With HSE06, we obtain for KPbBiTeO6 (P2) a calculated E_g of 2.5 eV.

Calculations on Ga₂GeS (I-42d) with HSE06 yield a calculated E_g of 1.6 eV.

With r²SCAN+rVV10, we obtain for PdSb₁₈Te₉ (P2/m) a net spin moment of 0.0 μB/atom.

With HSE06, we obtain for LiSc₈(NH)(NH₂)₃F₂₀ (P1) a calculated E_g of 4.9 eV.

With HSE06, we obtain for NaSr₆O₆F (R-3) a calculated E_g of 5.1 eV.

With r²SCAN+rVV10, we obtain for Sr₂SF₂ (I4/mmm) an average volume per atom of 19 A^3/atom.

Calculations on Cd2Sb4SiBr8 (P3m1) with r²SCAN+rVV10 yield a calculated E_g of 1.1 eV.

With r²SCAN+rVV10, we obtain for Cd₂Zn₂PSe₂Br (P1) an average volume per atom of 25 A^3/atom.

Calculations on CdZnTe₂ (Pna2₁) with r²SCAN+rVV10 yield a net spin moment of 0.0 μB/atom.

With r2SCAN, we obtain for Li5Ta6Se12 (P-31m) a relative area of the most exposed facet family in the Wulff construction of 52 %, a flatness of the Wulff construction of 2.56, a Wulff shape elongation of 1 and a sphericity of the Wulff shape of 0.81.

Calculations on BiTi6S13F (R3) with HSE06+D3 yield a calculated E_g of 1.5 eV.

Calculations on a (10-10)-oriented surface of calcium monotelluride (P6₃/mmc) with r²SCAN+rVV10 yield a surface formation energy of 0.4 J/m2.

With r2SCAN, we obtain for PrPtSi (I4₁md) an average volume per atom of 22 A^3/atom.

Calculations on W2P (P21/m) with r2SCAN yield a rigidity modulus of 146 GPa and an E-modulus of 374 GPa.

Calculations on the (115) surface of Ti2AlGeSi2 (Amm2) with r2SCAN yield a surface formation energy of 1.6 J/m2.

With r²SCAN+rVV10, we obtain for a (01-14)-oriented surface of RaPb₂TeSe₂ (P-3m1) a surface formation energy of 0.3 J/m2.